Computed values

hexagonal PdRaO$_{3}$ (P6$_{3}$mc), $\mathrm{V_{O}}$[0] center, 30-atom supercell, referenced to the pure elements
functional: LDA
remark: doubtful: it includes the strain energy of another functional's geometry
formation energy: 2.66 eV

orthorhombic AlGa$_{5}$Co$_{6}$ (Cmmm), $\mathrm{V_{Co}}$[0] center (next to 1 Al and 7 Ga), 36-atom supercell, referenced to the pure elements
functional: r²SCAN
formation energy: 0.13 eV

hexagonal SnSi$_{2}$Ge$_{3}$ (P6$_{3}$mc), $\mathrm{V_{Si}}$[0] center (site 2 of 2), 36-atom supercell, referenced to the pure elements
functional: r²SCAN
formation energy: 0.86 eV

La3AgAl3Ge2 (P31m), neutral Ge vacancy, 27-atom cell, from the pure elements
functional: rMS-RPBEl
remark: doubtful: it includes the strain energy of another functional's geometry
formation energy: 1.88 eV

tetragonal Ga$_{4}$Pt$_{3}$Y (P4/mmm), $\mathrm{V_{Pt}}$[0] center (8-fold site), 32-atom supercell, referenced to the pure elements
functional: SOGGA
remark: doubtful: it includes the strain energy of another functional's geometry
formation energy: 2.13 eV

rhombohedral AgAu$_{2}$RhMg$_{4}$ (R$\bar{3}$m), $\mathrm{V_{Mg}}$[0] center (next to 1 Ag, 4 Au, 6 Mg and 3 Rh), 32-atom supercell, referenced to the pure elements
functional: PBEsol
formation energy: 1.40 eV

orthorhombic Ni$_{2}$PO$_{5}$ (Fddd), $\mathrm{H_{i}}$[0] center, 32-atom supercell, referenced to the pure elements
functional: LDA
remark: doubtful: it includes the strain energy of another functional's geometry
formation energy: -0.49 eV

Hf2VPd9 (P4/mmm), neutral Pd-on-Hf antisite, 24-atom cell, from the pure elements
functional: PET-OMat-S (machine-learned potential)
formation energy: 2.89 eV

hexagonal AlBa$_{3}$N$_{3}$ (P6$_{3}$/m), $\mathrm{V_{Ba}}$[0] center, 42-atom supercell, referenced to the pure elements
functional: PBEsol
formation energy: 4.62 eV

hexagonal Al$_{3}$Ag$_{2}$La (P6/mmm), $\mathrm{Al_{Ag}}$[0] center, 36-atom supercell, referenced to the pure elements
functional: HSE06
remark: doubtful: it includes the strain energy of another functional's geometry
formation energy: 0.56 eV

rhombohedral Cd$_{5}$PbSe$_{6}$ (R3), $\mathrm{Se_{i}}$[0] center, 24-atom supercell, referenced to the pure elements
functional: PBEsol
formation energy: 0.86 eV

Mg2CdHg4Te7 (R3m), neutral Hg vacancy (site 4 of 4), 42-atom cell, from the pure elements
functional: PET-OMAD-S (machine-learned potential)
formation energy: 1.77 eV

monoclinic Be$_{2}$Cl$_{3}$I (Cm), $\mathrm{V_{Be}}$[0] center, 36-atom supercell, referenced to the pure elements
functional: PET-OMat-S+D3(BJ) (machine-learned potential)
formation energy: 3.88 eV

orthorhombic NbSc$_{2}$LiN$_{4}$ (Fmm2), $\mathrm{Sc_{Li}}$[0] center, 32-atom supercell, referenced to the pure elements
functional: r2SCAN+D3(BJ)-ATM
formation energy: -2.50 eV

MgPbSn2Te4 (P2/m), neutral Te vacancy (next to 1 Mg, 2 Pb and 3 Sn), 32-atom cell, from the pure elements
functional: PET-MAD-S 1.6 (machine-learned potential)
formation energy: 2.09 eV

Ta3Ge2 (P4/mbm), neutral C interstitial, 30-atom cell, Ge-rich
functional: PBEsol
formation energy: 0.56 eV

monoclinic Cs$_{5}$F$_{4}$Cl (C2/m), $\mathrm{V_{F}}$[0] center (site 1 of 2), 30-atom supercell, referenced to the pure elements
functional: SevenNet-l3i5 (machine-learned potential)
formation energy: 3.93 eV

tetragonal Al$_{3}$Cu$_{3}$NbTa (P4mm), $\mathrm{V_{Cu}}$[0] center (next to 4 Al, 4 Cu and 4 Nb), 32-atom supercell, referenced to the pure elements
functional: HSE06
remark: doubtful: it includes the strain energy of another functional's geometry
formation energy: 1.36 eV

cubic RhAgCaH$_{6}$ (F$\bar{4}$3m), $\mathrm{V_{Ag}}$[0] center, 72-atom supercell, referenced to the pure elements
functional: r²SCAN
formation energy: 1.96 eV

triclinic Zn$_{2}$IrY$_{8}$ (P$\bar{1}$), $\mathrm{Ir_{i}}$[0] center, 33-atom supercell, referenced to the pure elements
functional: HSE06
remark: doubtful: it includes the strain energy of another functional's geometry
formation energy: -1.34 eV

orthorhombic MgYbGe (Pnma), $\mathrm{V_{Yb}}$[0] center, 24-atom supercell, referenced to the pure elements
functional: LAK
remark: doubtful: it includes the strain energy of another functional's geometry
formation energy: 2.88 eV

tetragonal Al$_{2}$Mn$_{2}$LaC (P4/mmm), $\mathrm{Al_{Mn}}$[0] center, 24-atom supercell, referenced to the pure elements
functional: PET-OMat-S (machine-learned potential)
formation energy: 1.14 eV

hexagonal ZnNaP (P6$_{3}$/mmc), $\mathrm{V_{Na}}$[0] center, 24-atom supercell, referenced to the pure elements
functional: HSE06
remark: doubtful: it includes the strain energy of another functional's geometry
formation energy: 2.26 eV

ScPtNiSn (F-43m), neutral Ni-on-Sn antisite, 32-atom cell, from the pure elements
functional: MACE-MPA-0 (machine-learned potential)
formation energy: 0.82 eV

tetragonal Co$_{9}$V$_{2}$Ti (P4/mmm), $\mathrm{Vac_{Ti}}$[0] center, 48-atom supercell, referenced to the pure elements
functional: PBEsol
formation energy: 4.55 eV

rhombohedral Ga$_{4}$In$_{3}$As$_{7}$ (R3), $\mathrm{V_{In}}$[0] center, 28-atom supercell, referenced to the pure elements
functional: r²SCAN
formation energy: 3.87 eV

monoclinic Zn$_{6}$SeTe$_{5}$ (Pm), $\mathrm{V_{Zn}}$[0] center (site 1 of 6), 24-atom supercell, referenced to the pure elements
functional: PBEsol
formation energy: 2.27 eV

Au12CuIn3 (Amm2), neutral In-on-Au antisite (site 3 of 7), 32-atom cell, from the pure elements
functional: PET-OMAD-S (machine-learned potential)
formation energy: -0.17 eV

Ag5Al (Cmmm), neutral Ag vacancy (site 3 of 3), 36-atom cell, Ag-rich
functional: PBEsol
formation energy: 0.95 eV

orthorhombic PtCs$_{2}$Cl$_{2}$Br$_{2}$ (Pmm2), $\mathrm{V_{Br}}$[0] center, 28-atom supercell, referenced to the pure elements
functional: HSE06
formation energy: 2.55 eV

Ti4RuNi3Si4 (Pm), neutral Si vacancy (site 4 of 4), 24-atom cell, from the pure elements
functional: r²SCAN
formation energy: 3.72 eV

6R-CaSi$_{2}$ (R$\bar{3}$m), $\mathrm{V_{Ca}}$[0] center, 24-site supercell, μ_Si at the Si-rich limit
functional: r²SCAN
formation energy: 1.43 eV